Calculations on copper vanadium oxide (Cu2V6O15) [P-1, No. 2] with r2SCAN meta-GGA (remark: the magnetic order is undecided) yield a largest local moment of 0.40 μ_B, a magnetic polarization J of 0.03 T, a magnitude of the spin polarization at the Fermi level of 17 % and an energy of the lowest non-ferromagnetic order relative to the ferromagnetic state of -3 meV per magnetic atom.

Calculations on BaSb2Se4 [P21/c, No. 14] with r2SCAN meta-GGA yield an enthalpy of formation of -0.9 eV atom⁻¹.

Calculations on gadolinium gallium aluminum oxide (Gd8Ga7AlO24) [P-1, No. 2] with r2SCAN meta-GGA yield a density of 8.05 g/cc, an energy relative to the most stable decomposition products of 24 meV per atom and an E_coh per atom of 6.11 eV atom⁻¹.

With r2SCAN meta-GGA, we obtain for magnesium mercury molybdenum sulfide (Mg8Hg3MoS12) [P1, No. 1] a largest local moment of 2.37 μ_B, a magnetic polarization J of 0.00 T and an energy of the lowest non-ferromagnetic order relative to the ferromagnetic state of -4 meV per magnetic atom.

With r2SCAN+rVV10, we obtain for V3WO4(PO4)4 [P2, No. 3] a ΔE_rxn for sulfiding with H2S of -0.59 eV per H₂S.

Calculations on a helium interstitial in molybdenum silicide (Mo3Si4) [I4/mmm, No. 139] with r2SCAN meta-GGA yield a He binding energy (one added atom) of -5.17 eV, a relaxation volume of one He interstitial of 6.5 Å3 and a Δμ_tot of the cell upon incorporation of a single He atom of 0.00 μ_B.

Calculations on beta-PdCu with r2SCAN meta-GGA yield an elongation of the Wulff shape of 1, a flatness of the equilibrium crystal habit of 1, a mean specific surface energy of the Wulff polyhedron of 1.701 J m-2, an E_f of a 5 nm nanoparticle of 0.054 eV atom⁻¹ and a Wulff crystal sphericity of 0.95.

Calculations on a neutral oxygen monovacancy in Na2BaMnV2O8 [P-3, No. 147] with r2SCAN+U yield a net moment change per monovacancy (ΔM_vac) of 0.00 μ_B.

Calculations on NaInSi2O6 pyroxene with r2SCAN meta-GGA yield a calculated E_gap of 4.5 eV.

With r2SCAN, for its lowest face, we obtain for yttrium gallium nitride (YGaN2) [Pna21, No. 33] a surface energy γ of 1.30 J m-2 and an E_vac − E_VBM for this surface of 3.57 eV.

Calculations on vanadium cobalt boride (VCo2B4) [Immm, No. 71] with r2SCAN meta-GGA yield an average volume per atom of 8 A^3/atom.

With r2SCAN meta-GGA, we obtain for the (001) surface of Zr4Cu3 [I4/mmm] an electron work function of 4.0 eV.

Calculations on lutetium copper aluminum oxide (LuCu4Al7O16) [P2/m, No. 10] with r2SCAN+U yield an enthalpy of formation of -2.6 eV atom⁻¹.

With r2SCAN meta-GGA, we obtain for intermetallic Ti2CrRh [P4/mmm, No. 123] an average volume per atom of 14 A^3/atom.

Calculations on Mn2Os7 [P-3m1] with r2SCAN meta-GGA yield a largest local moment of 2.45 μ_B, a magnetic polarization J of 0.27 T, a magnitude of the spin polarization at the Fermi level of 32 % and an energy of the lowest non-ferromagnetic order relative to the ferromagnetic state of 16 meV per magnetic atom.

With r2SCAN meta-GGA, we obtain for yttrium copper boride (Y27CuB53) [P-6m2, No. 187] a density of 5.08 g/cc, an energy relative to the most stable decomposition products of 20 meV per atom, an E_coh per atom of 6.08 eV atom⁻¹ and a density of states at the Fermi level of 0.32 per eV per atom.